Simulation summary

## A15 InNb3
r²SCAN, harmonic results
r2SCAN wavenumber of the lowest Γ-point optical phonon (negative when imaginary): 71 1/cm
r2SCAN frequency of the highest-lying Γ phonon before the LO-TO correction: 198 1/cm
softest cell-doubling zone-boundary phonon in r2SCAN (imaginary frequencies given as negative): -57 1/cm
r²SCAN minimum phonon frequency (negative if imaginary, otherwise set to 0): -57 1/cm
r²SCAN maximum phonon frequency ω_max: 200 1/cm

## cesium telluride [Fm-3m]
AFQMC on the volume (with the RPA's size correction) results
AFQMC atomic volume: 57.93 Å3/atom
volume correction ΔV/V from AFQMC: -0.1 %
B_0 (AFQMC): 12 GPa